Simulation summary

HSE06 gives monoclinic LaMnO4 (P2_1/c, No. 14) a sizes of the largest moments within atomic spheres (Mn) of 1.57 μB. r²SCAN gives tetragonal Ru2ScTi (P4/mmm, No. 123) a reflectance (450 nm) of 52 %, a reflectance (550 nm) of 54 %, a reflectance (633 nm) of 55 % and a reflectance (650 nm) of 55 %.